formula	system	method	remark	shift of the top interface's electron barrier from the stoichiometric interface's [eV]
(001)-oriented polar orthorhombic Hf0.5Zr0.5O2 (space group Pca2_1) between short-circuited titanium-terminated TiN(111) electrodes	8 cation planes thick, ordered alloy, rock-salt TiN strained to fit the film, single domain, polarization counted from cubic fluorite, with Al in place of all the outermost cations and 1/2 O removed for each outermost cation at its top interface, polarized toward the top interface	LDA on r²SCAN+rVV10 geometries	not checked against measurements; an interface reacted; the reference film became distorted at an interface	0.13